{"formula": "Fe₂ScNbO₆ (iron scandium niobium oxide)", "sg": "No. 1", "xc": "r²SCAN+U", "magnetic moment per atom [μ_B/atom]": 0.00}
{"formula": "Co₆O₁₇P₄", "sg": "No. 2", "xc": "r²SCAN+U", "magnetic moment per atom [μ_B/atom]": 0.00}
{"formula": "Al₅CrH₆O₁₂", "sg": "No. 8", "xc": "r²SCAN+U", "remark": "the magnetic order is undecided", "magnetic moment per atom [μ_B/atom]": 0.12}
{"formula": "KCuIn₂Se₄ (potassium copper indium selenide)", "sg": "No. 9", "xc": "r²SCAN", "magnetic moment per atom [μ_B/atom]": 0.00}
{"formula": "intermetallic YNiSn", "sg": "No. 189", "xc": "r²SCAN", "magnetic moment per atom [μ_B/atom]": 0.00}
{"formula": "intermetallic ScTiGa", "sg": "No. 194", "xc": "PBE", "magnetic moment per atom [μ_B/atom]": 0.00}
{"formula": "CaV₂O₅ (calcium vanadium oxide)", "sg": "No. 63", "xc": "r²SCAN+rVV10", "magnetic moment per atom [μ_B/atom]": 0.00}
{"formula": "YAgS₂ (yttrium silver sulfide)", "sg": "No. 19", "xc": "r²SCAN", "magnetic moment per atom [μ_B/atom]": 0.00}
{"formula": "ClMnS", "sg": "No. 59", "xc": "PBE", "magnetic moment per atom [μ_B/atom]": 0.00}
{"formula": "FeMo(SO4)3", "sg": "P21/c", "xc": "r²SCAN", "remark": "the magnetic order is undecided", "magnetic moment per atom [μ_B/atom]": 0.12}
{"formula": "Zr2AsPSe2", "sg": "P-4m2", "xc": "r²SCAN", "magnetic moment per atom [μ_B/atom]": 0.00}
{"formula": "LiU₃O₈ (lithium uranium oxide)", "sg": "No. 38", "xc": "r²SCAN", "magnetic moment per atom [μ_B/atom]": 0.00}
{"formula": "Sr₂AuNbO₆ (strontium gold niobium oxide)", "sg": "No. 14", "xc": "r²SCAN", "magnetic moment per atom [μ_B/atom]": 0.00}
{"formula": "intermetallic Sr₄Rh₃", "sg": "No. 220", "xc": "r²SCAN", "magnetic moment per atom [μ_B/atom]": 0.00}
{"formula": "Rb₂NaOsO₆ (rubidium sodium osmium oxide)", "sg": "No. 42", "xc": "r²SCAN", "magnetic moment per atom [μ_B/atom]": 0.00}
{"formula": "Na₂CuMnO₄ (sodium copper manganese oxide)", "sg": "No. 12", "xc": "r²SCAN+U", "remark": "the magnetic order is undecided", "magnetic moment per atom [μ_B/atom]": 0.25}
{"formula": "WIr2", "sg": "Pnma", "xc": "r²SCAN", "magnetic moment per atom [μ_B/atom]": 0.00}
{"formula": "AlO₆SbSr₂", "sg": "No. 63", "xc": "r²SCAN", "magnetic moment per atom [μ_B/atom]": 0.00}
{"formula": "Fe₇O₁₀ (iron oxide)", "sg": "No. 12", "xc": "r²SCAN+U", "magnetic moment per atom [μ_B/atom]": 0.35}
{"formula": "Be₂NiO₄ (beryllium nickel oxide)", "sg": "No. 166", "xc": "r²SCAN+rVV10", "magnetic moment per atom [μ_B/atom]": 0.00}
{"formula": "AsLaO₃", "sg": "No. 62", "xc": "r²SCAN+rVV10", "magnetic moment per atom [μ_B/atom]": 0.00}
{"formula": "BeN₂Si", "sg": "No. 160", "xc": "r²SCAN", "magnetic moment per atom [μ_B/atom]": 0.00}
{"formula": "C₂N₂O₃Ti₇", "sg": "No. 166", "xc": "r²SCAN", "magnetic moment per atom [μ_B/atom]": 0.00}
{"formula": "K₃SbTe₃", "sg": "No. 198", "xc": "HSEsol", "magnetic moment per atom [μ_B/atom]": 0.00}
{"formula": "CsHg2Zn2Sb3", "sg": "P63/mmc", "xc": "r²SCAN+rVV10", "magnetic moment per atom [μ_B/atom]": 0.00}
{"formula": "Tm₃Sc₄S₈ (thulium scandium sulfide)", "sg": "No. 166", "xc": "PBE", "remark": "4f moments left out", "magnetic moment per atom [μ_B/atom]": 0.00}
{"formula": "K2BaAs2", "sg": "P42/mnm", "xc": "r²SCAN+rVV10", "magnetic moment per atom [μ_B/atom]": 0.00}
{"formula": "intermetallic ZrTi₅Al₃", "sg": "No. 187", "xc": "r²SCAN", "remark": "the magnetic order is undecided", "magnetic moment per atom [μ_B/atom]": 0.00}
{"formula": "CsAuO₂ (cesium gold oxide)", "sg": "No. 229", "xc": "r²SCAN", "magnetic moment per atom [μ_B/atom]": 0.00}
{"formula": "intermetallic U₂Mo", "sg": "No. 191", "xc": "r²SCAN", "magnetic moment per atom [μ_B/atom]": 0.00}
{"formula": "Na2NiFe2O5", "sg": "P2/m", "xc": "r²SCAN+U", "remark": "the magnetic order is undecided", "magnetic moment per atom [μ_B/atom]": 0.50}
{"formula": "Na3Be2Ge3As", "sg": "Cmcm", "xc": "r²SCAN+rVV10", "magnetic moment per atom [μ_B/atom]": 0.00}